compound  space group  case  functional  result
Hf2PtS2Se4  Cm  +2% uniaxial strain along [001]  r2SCAN+D3(BJ)  maximum first-shell Se–neighbour separation r_max 2.708 Å; average strain perpendicular to the loading direction -0.526 %
C26H18Se2  P-1  at 0.5 GPa  r2SCAN+D3(BJ)  maximum first-shell Se–neighbour separation r_max 1.935 Å; change in cell volume -3.912 %
monoclinic BiTeSe3  P21/m  1.5 GPa  r2SCAN meta-GGA  maximum first-shell Se–neighbour separation r_max 3.248 Å; change in cell volume -5.797 %
Ti2AsPSe8  C2/m  -3.6% biaxial strain in the (001) plane  r2SCAN+D3(BJ)  maximum first-shell Se–neighbour separation r_max 2.626 Å; lattice strain perpendicular to the (001) planes 1.450 %
monoclinic PbBi2Te2Se2  P2/m  under uniaxial strain of +1.5% in the [100] direction  r2SCAN+rVV10  maximum first-shell Se–neighbour separation r_max 3.264 Å; average strain perpendicular to the loading direction -0.489 %
Ge3Se4  C2/m  +1.6% biaxial strain in the (010) plane  r2SCAN meta-GGA  maximum first-shell Se–neighbour separation r_max 2.847 Å; lattice strain perpendicular to the (010) planes -0.959 %
orthorhombic GaAlSe3  Cmc21  under uniaxial strain of +1% in the [001] direction  r2SCAN+D3(BJ)  maximum first-shell Se–neighbour separation r_max 2.722 Å; average strain perpendicular to the loading direction -0.145 %
ZrMo2Se4Te2  Cm  -1.5% biaxial strain in the (010) plane  r2SCAN+rVV10  maximum first-shell Se–neighbour separation r_max 2.707 Å; lattice strain perpendicular to the (010) planes 1.807 %
orthorhombic Hf2SSeTe2  Pmm2  0.5 GPa  r2SCAN meta-GGA  maximum first-shell Se–neighbour separation r_max 2.793 Å; change in cell volume -1.270 %
orthorhombic ZrSeTe  I212121  under uniaxial strain of +1% in the [010] direction  HSE06 hybrid DFT  maximum first-shell Se–neighbour separation r_max 2.530 Å; average strain perpendicular to the loading direction -0.199 %
monoclinic Ge6SSe2Te3  C2/m  0.5 GPa  r2SCAN meta-GGA  maximum first-shell Se–neighbour separation r_max 2.870 Å; change in cell volume -0.840 %
Zn4SSe2Te  Pmm2  -  DFT (PBEsol)  maximum first-shell Se–neighbour separation r_max 2.460 Å
Se  C2/c  at 4 GPa  rev-vdW-DF2  maximum first-shell Se–neighbour separation r_max 2.477 Å; change in cell volume -17.83 %